First-principles data

[r²SCAN+rVV10] Zr2Si in I4/mcm, (001) surface: vacuum work function = 4.31 eV
[r²SCAN] Hf3CuO (1 3 0) surface in Cmcm: vacuum work function = 3.83 eV